We ran PET-OMAD-S (machine-learned potential) on Rh₂In₂Sn (space group P3̄m1) and found that its incompressibility is 124 GPa.
We ran PET-OMat-S (machine-learned potential) on Hf₅ZrAlAs₂ (space group Amm2) and found that its incompressibility is 126 GPa.